Relaxed structures from a DFT study of SiH3SiH2 adsorbed on Mo(110) precovered with 2.3 (Cp) per nm²

They can include metastable forms and reference structures, such as a clean host or a free molecule. Learned potentials proposed many of the starting structures, and made any amorphous part.

A slab (C20H25Mo100Si2), relaxed in rev-vdW-DF2 with the first 50 atoms held:
147
Lattice="13.6343 0 0 -4.5448 12.8545 0 0 0 22.5" pbc="T T F"
Mo 0 0 6
Mo 2.727 0 6
Mo 5.454 0 6
Mo 8.181 0 6
Mo 10.907 0 6
Mo -0.909 2.571 6
Mo 1.818 2.571 6
Mo 4.545 2.571 6
Mo 7.272 2.571 6
Mo 9.998 2.571 6
Mo -1.818 5.142 6
Mo 0.909 5.142 6
Mo 3.636 5.142 6
Mo 6.363 5.142 6
Mo 9.089 5.142 6
Mo -2.727 7.713 6
Mo 0 7.713 6
Mo 2.727 7.713 6
Mo 5.454 7.713 6
Mo 8.181 7.713 6
Mo -3.636 10.284 6
Mo -0.909 10.284 6
Mo 1.818 10.284 6
Mo 4.545 10.284 6
Mo 7.272 10.284 6
Mo 0.909 1.286 8.226
Mo 3.636 1.286 8.226
Mo 6.363 1.286 8.226
Mo 9.089 1.286 8.226
Mo 11.816 1.286 8.226
Mo 0 3.856 8.226
Mo 2.727 3.856 8.226
Mo 5.454 3.856 8.226
Mo 8.181 3.856 8.226
Mo 10.907 3.856 8.226
Mo -0.909 6.427 8.226
Mo 1.818 6.427 8.226
Mo 4.545 6.427 8.226
Mo 7.272 6.427 8.226
Mo 9.999 6.427 8.226
Mo -1.818 8.998 8.226
Mo 0.909 8.998 8.226
Mo 3.636 8.998 8.226
Mo 6.363 8.998 8.226
Mo 9.089 8.998 8.226
Mo -2.727 11.569 8.226
Mo 0 11.569 8.226
Mo 2.727 11.569 8.226
Mo 5.454 11.569 8.226
Mo 8.181 11.569 8.226
Mo 0.004 0.011 10.416
Mo 8.205 0.012 10.427
Mo 1.83 2.591 10.444
Mo 7.265 2.554 10.44
Mo 0.89 5.138 10.445
Mo 9.082 5.137 10.411
Mo 3.644 5.151 10.437
Mo 2.73 7.713 10.449
Mo 5.435 7.729 10.42
Mo -0.894 10.278 10.439
Mo 1.83 10.286 10.429
Mo 4.557 10.294 10.425
Mo 0.885 12.851 10.44
Mo 10.903 0.02 10.466
Mo -0.892 2.552 10.465
Mo 4.546 2.573 10.451
Mo 9.998 2.596 10.465
Mo 6.373 5.144 10.473
Mo 11.822 5.118 10.468
Mo -0.024 7.699 10.453
Mo 8.166 7.72 10.471
Mo 10.89 7.705 10.459
Mo -3.628 10.274 10.494
Mo 7.265 10.276 10.482
Mo -1.831 12.851 10.476
Mo 10.962 3.827 12.547
Mo 6.371 1.329 12.616
Mo 11.769 1.275 12.589
Mo 2.725 3.833 12.597
Mo 1.784 6.449 12.592
Mo 4.622 6.377 12.649
Mo 7.262 6.473 12.557
Mo 9.992 6.464 12.589
Mo 0.886 9.016 12.597
Mo 3.617 8.98 12.632
Mo -2.691 11.54 12.558
Mo 0.016 11.609 12.605
Mo 2.722 11.582 12.566
Mo 8.204 11.617 12.567
Mo 0.906 1.259 12.678
Mo 3.612 1.295 12.664
Mo 9.028 1.304 12.679
Mo 0.034 3.832 12.706
Mo 5.496 3.831 12.675
Mo 8.216 3.904 12.673
Mo -0.962 6.399 12.682
Mo -1.816 9.015 12.718
Mo 6.412 9.041 12.669
Mo 5.404 11.573 12.741
Mo 9.056 8.94 12.836
H 4.496 6.222 14.502
H 1.827 6.543 14.472
Si 3.253 7.406 14.528
H 0.827 9.164 14.457
Si 2.16 10.164 14.485
C 7.578 1.576 14.637
C 2.836 2.743 14.648
C 1.58 3.565 14.647
C 11.071 6.565 14.64
C 2.4 1.327 14.733
C 6.325 2.416 14.655
C 8.713 2.522 14.746
C 6.779 3.827 14.742
C 9.871 7.476 14.69
C 7.443 9.818 14.692
C 5.972 10.139 14.706
C 8.138 11.144 14.723
C 7.116 12.19 14.662
C 0.454 2.612 14.751
C -1.374 7.438 14.751
C 10.407 8.854 14.829
C 0.968 1.272 14.916
C 8.21 3.864 14.921
C 5.791 11.587 14.867
H 11.859 0.352 15.036
C -1.791 8.799 14.955
H 3.039 0.531 15.13
H 6.149 4.634 15.13
H -0.401 7.083 15.109
H 7.586 0.647 15.213
H 9.687 2.234 15.152
H -0.52 2.895 15.163
H 1.561 4.49 15.226
H 11.043 5.629 15.208
H 5.274 9.465 15.203
H 5.505 2.082 15.297
H 3.668 3.088 15.27
H 9.019 7.165 15.306
H 9.043 11.297 15.316
H 0.439 0.466 15.419
H 8.757 4.674 15.4
H 7.75 9.05 15.412
H -1.187 9.568 15.433
H 9.87 9.636 15.361
H 5.049 12.018 15.542
H 3.244 7.479 16.031
H 2.178 10.192 15.994

A slab (C20H25Mo100Si2), relaxed in rev-vdW-DF2 with the first 50 atoms held:
147
Lattice="13.6343 0 0 -4.5448 12.8545 0 0 0 22.5" pbc="T T F"
Mo 0 0 6
Mo 2.727 0 6
Mo 5.454 0 6
Mo 8.181 0 6
Mo 10.907 0 6
Mo -0.909 2.571 6
Mo 1.818 2.571 6
Mo 4.545 2.571 6
Mo 7.272 2.571 6
Mo 9.998 2.571 6
Mo -1.818 5.142 6
Mo 0.909 5.142 6
Mo 3.636 5.142 6
Mo 6.363 5.142 6
Mo 9.089 5.142 6
Mo -2.727 7.713 6
Mo 0 7.713 6
Mo 2.727 7.713 6
Mo 5.454 7.713 6
Mo 8.181 7.713 6
Mo -3.636 10.284 6
Mo -0.909 10.284 6
Mo 1.818 10.284 6
Mo 4.545 10.284 6
Mo 7.272 10.284 6
Mo 0.909 1.286 8.226
Mo 3.636 1.286 8.226
Mo 6.363 1.286 8.226
Mo 9.089 1.286 8.226
Mo 11.816 1.286 8.226
Mo 0 3.856 8.226
Mo 2.727 3.856 8.226
Mo 5.454 3.856 8.226
Mo 8.181 3.856 8.226
Mo 10.907 3.856 8.226
Mo -0.909 6.427 8.226
Mo 1.818 6.427 8.226
Mo 4.545 6.427 8.226
Mo 7.272 6.427 8.226
Mo 9.999 6.427 8.226
Mo -1.818 8.998 8.226
Mo 0.909 8.998 8.226
Mo 3.636 8.998 8.226
Mo 6.363 8.998 8.226
Mo 9.089 8.998 8.226
Mo -2.727 11.569 8.226
Mo 0 11.569 8.226
Mo 2.727 11.569 8.226
Mo 5.454 11.569 8.226
Mo 8.181 11.569 8.226
Mo 8.206 0.016 10.423
Mo 1.812 2.564 10.439
Mo 7.259 2.558 10.445
Mo 12.718 2.561 10.434
Mo 9.084 5.141 10.411
Mo 2.733 7.709 10.45
Mo 5.435 7.728 10.423
Mo -0.892 10.279 10.442
Mo 1.83 10.288 10.429
Mo 4.556 10.294 10.422
Mo 9.082 12.852 10.385
Mo 5.431 0.003 10.451
Mo 10.9 0.021 10.466
Mo 4.528 2.575 10.485
Mo 9.997 2.6 10.461
Mo -1.81 5.124 10.468
Mo 0.902 5.121 10.467
Mo 3.638 5.137 10.464
Mo 6.37 5.149 10.475
Mo -0.014 7.699 10.453
Mo 8.165 7.721 10.47
Mo 10.893 7.708 10.455
Mo -3.629 10.272 10.492
Mo 7.262 10.274 10.484
Mo -1.822 12.834 10.452
Mo 0.909 1.301 12.541
Mo 6.393 1.348 12.639
Mo 11.785 1.284 12.591
Mo 10.984 3.83 12.556
Mo 1.801 6.448 12.606
Mo 7.264 6.489 12.56
Mo 10 6.477 12.587
Mo 0.894 9.027 12.596
Mo 3.619 8.989 12.624
Mo -2.679 11.567 12.557
Mo 0.014 11.63 12.622
Mo 2.727 11.596 12.561
Mo 8.222 11.643 12.562
Mo 3.584 1.255 12.681
Mo 9.04 1.316 12.668
Mo -0.007 3.799 12.703
Mo 5.509 3.836 12.693
Mo 2.746 3.854 12.71
Mo 8.234 3.929 12.657
Mo -0.961 6.419 12.672
Mo 4.634 6.405 12.654
Mo -1.807 9.026 12.713
Mo 6.424 9.065 12.677
Mo 5.397 11.577 12.737
Mo 9.067 8.947 12.824
H 4.541 6.3 14.513
H 1.847 6.54 14.479
Si 3.258 7.441 14.532
H 0.843 9.193 14.458
Si 2.186 10.176 14.483
C 1.852 1.416 14.627
C 7.671 1.645 14.624
C 0.671 2.343 14.617
C 11.081 6.59 14.638
C 6.413 2.482 14.653
C 8.801 2.6 14.723
C 6.86 3.897 14.728
C -1.363 7.461 14.745
C 9.883 7.503 14.685
C 7.493 9.892 14.68
C 6.019 10.202 14.699
C 8.182 11.223 14.725
C 7.157 12.261 14.657
C 3.048 2.267 14.766
C 1.217 3.714 14.76
C 10.421 8.881 14.819
C 2.648 3.645 14.946
C 8.291 3.938 14.903
C -1.778 8.825 14.948
C 5.832 11.651 14.854
H 11.897 0.422 15.037
H 9.781 2.322 15.12
H 6.227 4.699 15.121
H -0.389 7.109 15.101
H 1.791 0.479 15.19
H 7.685 0.73 15.225
H 3.959 1.881 15.224
H -0.218 2.063 15.19
H 0.638 4.539 15.185
H 11.053 5.655 15.209
H 5.329 9.528 15.208
H 9.03 7.197 15.302
H 9.886 9.668 15.346
H 9.091 11.387 15.308
H 5.644 2.159 15.359
H 8.84 4.754 15.37
H 7.804 9.124 15.399
H -1.173 9.593 15.426
H 3.242 4.404 15.453
H 5.089 12.078 15.531
H 3.239 7.505 16.035
H 2.21 10.207 15.992

A slab (C20H25Mo100Si2), relaxed in rev-vdW-DF2 with the first 50 atoms held:
147
Lattice="13.6343 0 0 -4.5448 12.8545 0 0 0 22.5" pbc="T T F"
Mo 0 0 6
Mo 2.727 0 6
Mo 5.454 0 6
Mo 8.181 0 6
Mo 10.907 0 6
Mo -0.909 2.571 6
Mo 1.818 2.571 6
Mo 4.545 2.571 6
Mo 7.272 2.571 6
Mo 9.998 2.571 6
Mo -1.818 5.142 6
Mo 0.909 5.142 6
Mo 3.636 5.142 6
Mo 6.363 5.142 6
Mo 9.089 5.142 6
Mo -2.727 7.713 6
Mo 0 7.713 6
Mo 2.727 7.713 6
Mo 5.454 7.713 6
Mo 8.181 7.713 6
Mo -3.636 10.284 6
Mo -0.909 10.284 6
Mo 1.818 10.284 6
Mo 4.545 10.284 6
Mo 7.272 10.284 6
Mo 0.909 1.286 8.226
Mo 3.636 1.286 8.226
Mo 6.363 1.286 8.226
Mo 9.089 1.286 8.226
Mo 11.816 1.286 8.226
Mo 0 3.856 8.226
Mo 2.727 3.856 8.226
Mo 5.454 3.856 8.226
Mo 8.181 3.856 8.226
Mo 10.907 3.856 8.226
Mo -0.909 6.427 8.226
Mo 1.818 6.427 8.226
Mo 4.545 6.427 8.226
Mo 7.272 6.427 8.226
Mo 9.999 6.427 8.226
Mo -1.818 8.998 8.226
Mo 0.909 8.998 8.226
Mo 3.636 8.998 8.226
Mo 6.363 8.998 8.226
Mo 9.089 8.998 8.226
Mo -2.727 11.569 8.226
Mo 0 11.569 8.226
Mo 2.727 11.569 8.226
Mo 5.454 11.569 8.226
Mo 8.181 11.569 8.226
Mo 8.203 0.016 10.425
Mo -0.907 2.566 10.447
Mo 7.258 2.558 10.449
Mo 9.087 5.138 10.413
Mo 3.648 5.153 10.434
Mo 2.731 7.713 10.447
Mo 5.438 7.733 10.423
Mo -0.896 10.28 10.447
Mo 1.829 10.288 10.426
Mo 4.556 10.294 10.423
Mo 9.081 12.848 10.383
Mo 5.424 0.008 10.459
Mo 10.898 0.022 10.463
Mo 1.824 2.569 10.454
Mo 4.536 2.578 10.474
Mo 10 2.598 10.467
Mo -1.807 5.119 10.477
Mo 0.89 5.127 10.458
Mo 6.373 5.146 10.475
Mo -0.018 7.698 10.454
Mo 8.165 7.718 10.47
Mo 10.894 7.705 10.457
Mo -3.628 10.267 10.494
Mo 7.261 10.272 10.485
Mo -1.823 12.833 10.453
Mo 0.906 1.287 12.526
Mo 6.389 1.346 12.635
Mo 11.784 1.284 12.597
Mo 10.988 3.817 12.562
Mo 2.749 3.876 12.597
Mo 1.795 6.444 12.601
Mo 4.632 6.398 12.641
Mo 7.263 6.48 12.56
Mo 9.997 6.471 12.586
Mo 0.889 9.022 12.598
Mo 3.613 8.986 12.63
Mo -2.691 11.555 12.566
Mo 0.022 11.625 12.627
Mo 2.726 11.592 12.562
Mo 8.215 11.642 12.551
Mo 9.03 1.31 12.677
Mo 0.048 3.795 12.743
Mo 5.491 3.827 12.705
Mo 8.231 3.921 12.664
Mo -0.952 6.394 12.682
Mo -1.809 9.012 12.717
Mo 6.421 9.062 12.676
Mo 5.397 11.578 12.738
Mo 3.581 1.222 12.76
Mo 9.065 8.943 12.83
H 4.53 6.257 14.498
H 1.859 6.512 14.479
Si 3.266 7.415 14.53
H 0.837 9.171 14.458
Si 2.164 10.176 14.483
C 7.604 1.632 14.636
C 0.809 2.259 14.609
C 11.073 6.573 14.638
C 7.171 12.25 14.646
C 1.819 1.151 14.666
C 6.366 2.499 14.661
C 8.757 2.559 14.735
C 1.588 3.527 14.665
C 6.846 3.9 14.747
C -1.369 7.443 14.745
C 9.876 7.49 14.687
C 7.486 9.876 14.681
C 6.014 10.201 14.7
C 8.187 11.2 14.713
C 3.013 3.173 14.804
C 10.416 8.866 14.824
C 3.139 1.72 14.9
C 8.278 3.909 14.912
C -1.781 8.807 14.948
C 5.84 11.652 14.853
H 11.925 0.408 15.028
H 1.555 0.191 15.122
H 9.731 2.258 15.132
H 6.234 4.715 15.143
H -0.397 7.086 15.104
H 7.599 0.713 15.231
H -0.095 2.157 15.219
H 1.207 4.399 15.203
H 11.043 5.639 15.209
H 5.318 9.534 15.21
H 5.553 2.191 15.322
H 3.705 3.846 15.316
H 9.022 7.182 15.301
H 9.092 11.356 15.305
H 8.845 4.712 15.379
H 7.788 9.11 15.405
H -1.175 9.573 15.43
H 9.883 9.649 15.359
H 3.869 1.22 15.543
H 5.105 12.085 15.535
H 3.256 7.486 16.033
H 2.182 10.208 15.992

A slab (C20H25Mo100Si2), relaxed in rev-vdW-DF2 with the first 50 atoms held:
147
Lattice="13.6343 0 0 -4.5448 12.8545 0 0 0 22.5" pbc="T T F"
Mo 0 0 6
Mo 2.727 0 6
Mo 5.454 0 6
Mo 8.181 0 6
Mo 10.907 0 6
Mo -0.909 2.571 6
Mo 1.818 2.571 6
Mo 4.545 2.571 6
Mo 7.272 2.571 6
Mo 9.998 2.571 6
Mo -1.818 5.142 6
Mo 0.909 5.142 6
Mo 3.636 5.142 6
Mo 6.363 5.142 6
Mo 9.089 5.142 6
Mo -2.727 7.713 6
Mo 0 7.713 6
Mo 2.727 7.713 6
Mo 5.454 7.713 6
Mo 8.181 7.713 6
Mo -3.636 10.284 6
Mo -0.909 10.284 6
Mo 1.818 10.284 6
Mo 4.545 10.284 6
Mo 7.272 10.284 6
Mo 0.909 1.286 8.226
Mo 3.636 1.286 8.226
Mo 6.363 1.286 8.226
Mo 9.089 1.286 8.226
Mo 11.816 1.286 8.226
Mo 0 3.856 8.226
Mo 2.727 3.856 8.226
Mo 5.454 3.856 8.226
Mo 8.181 3.856 8.226
Mo 10.907 3.856 8.226
Mo -0.909 6.427 8.226
Mo 1.818 6.427 8.226
Mo 4.545 6.427 8.226
Mo 7.272 6.427 8.226
Mo 9.999 6.427 8.226
Mo -1.818 8.998 8.226
Mo 0.909 8.998 8.226
Mo 3.636 8.998 8.226
Mo 6.363 8.998 8.226
Mo 9.089 8.998 8.226
Mo -2.727 11.569 8.226
Mo 0 11.569 8.226
Mo 2.727 11.569 8.226
Mo 5.454 11.569 8.226
Mo 8.181 11.569 8.226
Mo 0.003 0.007 10.437
Mo 2.74 0.019 10.444
Mo 8.173 0.006 10.428
Mo 1.809 2.573 10.437
Mo 7.274 2.565 10.431
Mo 9.991 2.586 10.435
Mo 0.914 5.116 10.419
Mo 3.633 5.143 10.426
Mo 2.718 7.702 10.442
Mo 8.187 7.693 10.445
Mo 10.886 7.717 10.425
Mo -0.897 10.289 10.449
Mo 7.268 10.272 10.437
Mo 0.933 12.849 10.434
Mo 10.895 0.014 10.464
Mo 4.545 2.575 10.468
Mo 12.711 2.565 10.472
Mo 6.336 5.142 10.461
Mo 9.073 5.132 10.455
Mo -1.817 5.153 10.479
Mo -0.021 7.703 10.453
Mo 5.451 7.719 10.484
Mo -3.625 10.285 10.458
Mo 1.817 10.271 10.474
Mo 4.529 10.306 10.456
Mo 3.657 1.246 12.579
Mo 11.781 1.314 12.58
Mo 5.421 3.871 12.569
Mo 8.211 3.912 12.6
Mo -0.874 6.427 12.556
Mo 1.854 6.445 12.566
Mo -1.738 8.959 12.62
Mo 6.393 9.039 12.56
Mo 9.072 9.04 12.609
Mo 5.498 11.543 12.59
Mo -2.788 11.591 12.642
Mo -0.002 11.567 12.619
Mo 8.102 11.638 12.628
Mo 0.917 1.303 12.711
Mo 6.359 1.34 12.653
Mo 9.075 1.28 12.651
Mo 2.706 3.826 12.656
Mo 0 3.879 12.659
Mo 10.865 3.878 12.687
Mo 4.534 6.416 12.69
Mo 7.282 6.392 12.685
Mo 10.017 6.491 12.676
Mo 0.967 8.948 12.693
Mo 3.653 9.035 12.704
Mo 2.743 11.642 12.702
H 0.19 11.287 14.428
H -1.479 8.935 14.471
H 9.231 9.086 14.489
Si -1.405 10.652 14.528
Si 9.413 10.71 14.547
C 9.368 4.201 14.63
C 8.102 5.028 14.641
C 2.96 6.63 14.625
C 1.719 7.478 14.641
C 4.367 12.37 14.597
C 2.494 1.869 14.653
C 10.492 5.152 14.745
C 8.544 6.436 14.741
C 4.102 7.558 14.731
C 2.176 8.88 14.747
C 6.77 0.376 14.838
C 9.057 0.963 14.809
C 7.697 1.486 14.82
C 0.337 2.701 14.818
C 2.632 3.329 14.794
C 1.254 3.845 14.758
C 2.968 11.978 14.847
H 3.321 1.191 14.938
C 1.11 1.479 14.897
C 9.976 6.484 14.917
C 3.621 8.907 14.915
H 5.207 11.699 14.879
H 7.911 7.236 15.133
H 5.068 7.254 15.148
H 5.761 0.455 15.243
H 7.429 2.466 15.209
H -0.673 2.77 15.225
H 0.987 4.804 15.203
H 11.465 4.872 15.16
H 2.971 5.718 15.22
H 0.862 7.15 15.24
H 1.544 9.651 15.193
H 9.389 3.307 15.254
H 7.268 4.693 15.268
H 10.526 7.32 15.343
H 0.786 0.579 15.415
H 9.89 1.397 15.366
H 3.41 3.767 15.425
H 4.176 9.676 15.449
H 2.684 11.16 15.506
H -1.325 10.644 16.029
H 9.432 10.763 16.054
